Within HISS, chalcopyrite FeAgSe<sub>2</sub> is found to have a calculated band gap of 2.1 eV. Experimentally, it has a band gap of 0.23 eV (chalcopyrite).
ordered Cd<sub>0.2</sub>Mg<sub>0.8</sub>O in I-4m2, No. 119 was studied in r2SCAN0, where its calculated band gap equals 4.4 eV.